| Formula | Space group | Method | ΔHf [eV atom⁻¹] |
|---|---|---|---|
| ordered LuTe0.5S0.5 | R-3m, rhombohedral | optB88-vdW | -1.63 |